We ran HSE06 on Cl-decorated O vacancy near the interface of amorphous HfO<sub>2</sub> on amorphous Al<sub>2</sub>O<sub>3</sub> (distance from interface 1 into the amorphous Al<sub>2</sub>O<sub>3</sub>: 0.1 Å) (remark: one site in one model; shallow levels aren't counted; the passivant doesn't stay bonded at the defect; includes a wider rearrangement of the stack; its depth differs with its charge) and found that its q(E<sub>F</sub> = E<sub>VBM</sub>), a-HfO<sub>2</sub> is 3 e and its stable charge state at the CBM of amorphous HfO<sub>2</sub> is 1 e.
When a 5-atom Ta cluster on the bare GaN(10-10) surface (lowest total energy among the structures sampled, no cluster-surface reaction) is calculated with r2SCAN+rVV10 (remark: this method missed its lab check; the intact adatom is only metastable; a larger cell may hold a lower, longer shape; rests on an intact structure that is metastable against reacting with the surface), the binding energy per atom relative to isolated adatoms (positive = bound) is 0.39 eV and the energy required to detach a single atom from the cluster onto the bare surface as an isolated adatom is 0.46 eV.
When a surface Hf atom (bonded to 5 O, and to N of the adsorbate; 0.8 Å below the adsorbate-free surface's top heavy atom) beside intact adsorbed N2H4 on bare monoclinic HfO2(001) (coverage 0.95 per nm²) is calculated with HSE06 ΔSCF on r2SCAN+rVV10 geometries (remark: its lab check passed, but had no case like this; the surface is metastable, as it has a lower form; less sure for a transition metal in a compound), the Hf 4f7/2 BE shift from the substrate signal is 0.17 eV.
We ran r2SCAN+rVV10 on a Zr atom (in C9H17N2O3Zr; bonded to 2 N and 5 C, and to 2 O of the surface) of the adsorbed product of the step O-Zr(C5H5)(NMe2)2* + O3 → O-Zr(C5H5)(NMe2)(NMeCH2-OOOH)* (earlier: ZrCp(NMe2)3 binds at O-H and loses NMe2 as HNMe2) on hydroxyl-covered monoclinic ZrO<sub>2</sub>(-111) with a bridging OH density of 4.5 × 10¹⁴ cm⁻² (adsorption density 0.75 nm⁻²) (remark: the product may have lower forms) and found that its minimum Zr–N bond length is 2.25 Å, its longest Zr–N bond length is 2.34 Å, its minimum Zr–C bond length is 2.57 Å, its longest Zr–C bond length is 2.63 Å, its minimum adsorbate–substrate bond length d(Zr–O) is 1.93 Å and its longest Zr–O bond length to the surface is 2.17 Å.
We ran transition-state theory on r2SCAN+rVV10 on the reaction Te(C2H5)2(g) → TeC2H5* + C2H5* (dissociative adsorption; TeC2H5 goes to the Ga atom and C2H5 to the As atom) at two bonded surface atoms (bare Ga and bare As) on bare GaAs(110) surface (1.35 nm² supercell) (remark: this method missed its lab check on barriers) and found that its log10(k/s⁻¹) from the adsorbed state at 400 °C is -0.2, its log10(k/s⁻¹) from the adsorbed state at 550 °C is 2.3 and its log10(k/s⁻¹) from the adsorbed state at 700 °C is 4.0.
We ran HSE06 on Pt on Si's site next to Te on Si's site in diamond cubic Si [Fd-3m] (net spin 1 μB at charge +1 and 0 μB at charge 0) (remark: the spin is unsure; from an extrapolated curve; such barriers missed their lab check, and real ones can be far lower) and found that its height of the crossing point above the initial-state minimum in the configuration coordinate diagram, hole capture at q = 0 is 0.31 eV.
We ran HISS on silicon incorporated on the aluminum sublattice complexed with interstitial hydrogen in alpha-Al<sub>2</sub>O<sub>3</sub> (net magnetization 1 μB (q = -1), 0 μB (q = -2), metastable geometry for q = -1) (remark: it has rearranged away from the named sites; such values missed their lab check) and found that its vertical defect-to-conduction-band transition energy, initial charge -2 is 4.56 eV and its vertical photoluminescence energy for hole capture at charge -2 is 4.89 eV.
We ran PBEsol on sphalerite-type AlN with Mg and Ge occupying 25% and 25% of the cation sublattice, respectively (zero pressure, one Al<sub>24</sub>Mg<sub>12</sub>Ge<sub>12</sub>N<sub>48</sub> SQS) (remark: not checked against measurements) and found that its energy relative to the wurtzite phase is 38.5 meV per formula unit.
When a titanium-site vacancy in tetragonal SrTiO<sub>3</sub> [#140] (net magnetization 1 μB (q = -1), 0 μB (q = -2), metastable geometry for q = -1) is calculated with r2SCAN (remark: one charge is never the lowest (negative U); one charge would lose its carrier to a band; depends on the cell's size; may include a distortion of the host itself), the mass-weighted structural difference ΔQ = (Σ m<sub>i</sub> ΔR_i²)^½ between charge states -1 and -2 is 2.72 amu^½ Å and the max. atomic displacement, -1/-2 is 0.21 Å.
We ran PBEsol ΔSCF on r2SCAN+rVV10 geometries on a C atom (in C8H21HfN2; bonded to 3 H and C; one of 4 alike) of the adsorbed product of the step O-Hf(NEt2)3* → O-HfH(NEt2)2* + EtN=CHMe (earlier: Hf(NEt2)4 binds at O-H and loses NEt2 as HNEt2) on OH-terminated α-cristobalite SiO<sub>2</sub>(101) bearing 4.9 single Si–OH groups per square nanometer (adsorption density 0.61 nm⁻²) (remark: not checked against measurements; the product may have lower forms) and found that its core-level C 1s binding-energy shift (relative to C bonded to 3 H and C in gaseous Hf(NEt2)4) is 0.05 eV.
We ran DD-PBE0 on Cl interstitial in amorphous Ga-Zn-O (Ga:Zn = 1:1) (E<sub>F</sub> = E<sub>CBM</sub>, μ = ½E(Cl<sub>2</sub>)) (remark: a learned potential made the glass; not checked against measurements) and found that its site-to-site standard deviation of the formation energy in charge state -1 is 0.54 eV.
We ran transition-state theory on PBEsol with r2SCAN+rVV10's prefactor on a single Sn adatom at an A step (with a square microfacet) of Ir(111) (remark: the same calculation in r2SCAN+rVV10 missed its lab check on barriers) and found that its jump rate per path over the step edge to the lower terrace at 25 °C is 8.6e+09 s⁻¹ and its jump rate per path over the step edge to the lower terrace at 100 °C is 2.4e+10 s⁻¹.